{"compound": "Ag2SiO3", "space_group": "P212121", "method": "r2SCAN", "aa component of the lattice thermal conductivity tensor at 300 K (BTE with r2SCAN force constants) [W m-1 K-1]": 1.98, "lattice thermal conductivity along the b axis at 300 K (BTE, r2SCAN) [W m-1 K-1]": 1.07, "κL,c(300 K) from DFT (r2SCAN) + phonon BTE [W m-1 K-1]": 1.39, "cutoff MFP giving half of the total lattice thermal conductivity at 300 K by the BTE with the r2SCAN meta-GGA [nm]": 6.5, "isotopically pure average lattice thermal conductivity at 300 K (r2SCAN, BTE) [W m-1 K-1]": 1.49, "Γ_4ph/Γ_total of heat-carrying phonons at 300 K (r2SCAN, BTE) [%]": 13.1}
{"compound": "BeZnSi₂As₄", "space_group": "No. 82", "method": "r2SCAN", "aa component of the lattice thermal conductivity tensor at 300 K (BTE with r2SCAN force constants) [W m-1 K-1]": 40.39, "lattice thermal conductivity along the b axis at 300 K (BTE, r2SCAN) [W m-1 K-1]": 40.39, "κL,c(300 K) from DFT (r2SCAN) + phonon BTE [W m-1 K-1]": 36.21, "cutoff MFP giving half of the total lattice thermal conductivity at 300 K by the BTE with the r2SCAN meta-GGA [nm]": 418.8, "isotopically pure average lattice thermal conductivity at 300 K (r2SCAN, BTE) [W m-1 K-1]": 40.81, "Γ_4ph/Γ_total of heat-carrying phonons at 300 K (r2SCAN, BTE) [%]": 8.0}